Simulation summary

crystal & symmetry & system & functional & theoretical smallest direct gap [eV] \\
\hline
BaNiF$_6$ & R$\bar{3}$m, No. 166 & biaxial ε$_∥$ = +1.5%, (0001) plane & TPSS & 1.762 \\
Li2MoS4 & I-42m & - & r2SCAN+rVV10 & 1.884 \\
AgNbN$_2$ & R$\bar{3}$m, No. 166 & - & PBEsol0 & 2.432 \\
BeCd$_3$Te$_4$ & I$\bar{4}$2m, No. 121 & [100]–[001] shear strain: +1.12% & SCAN+rVV10 & 1.402 \\